Simulation summary

formula  case  method  remark  ¹⁷O quadrupolar coupling constant C_Q [MHz]
amorphous InGaZnO<sub>4</sub>  O atom (bonded to 1 In, 1 Ga and 2 Zn; 3.57 Å from the defect) at interstitial H (charge -1; as H on metal; nearest metals Zn at 1.7 Å, Zn at 1.7 Å, Ga at 2.8 Å, Zn at 3.4 Å and Ga at 3.5 Å)  HSE06 on r2SCAN geometries  such values missed their lab check; a learned potential made the glass; usually not the lowest form at this charge; includes a lasting rearrangement of the glass  3.02